DFT results

crystal; space group; system; functional; result
As5Ga6P; Cm; -0.75% biaxial strain in the (001) plane; PBE; "distance from Ga to its farthest first-shell neighbor 2.489 Å; εzz (z normal to the (001) plane) 0.319 %"
AsGa4PSb2; P1; -; PBE; distance from Ga to its farthest first-shell neighbor 2.699 Å
Al3Ga3NP5; Cm; +2% uniaxial strain along [010]; PBE; "distance from Ga to its farthest first-shell neighbor 2.425 Å; average Poisson strain -0.448 %"
monoclinic GaInO3; C2/m; +4.5% biaxial strain in the (010) plane; PBEsol; "distance from Ga to its farthest first-shell neighbor 1.935 Å; εzz (z normal to the (010) plane) -2.577 %"
As6GaIn5; Pm; -1.5% biaxial strain in the (010) plane; PBE; "distance from Ga to its farthest first-shell neighbor 2.568 Å; εzz (z normal to the (010) plane) 1.155 %"
Ga2NbTi; Pmmm; -0.75% biaxial strain in the (001) plane; LDA; "distance from Ga to its farthest first-shell neighbor 2.855 Å; εzz (z normal to the (001) plane) 0.552 %"
AlGa3N4; Pm; -3% biaxial strain in the (001) plane; PBEsol; "distance from Ga to its farthest first-shell neighbor 1.943 Å; εzz (z normal to the (001) plane) 2.051 %"
As2Ga3P; Cm; +2.4% uniaxial strain along [001]; PBE; "distance from Ga to its farthest first-shell neighbor 2.518 Å; average Poisson strain -0.591 %"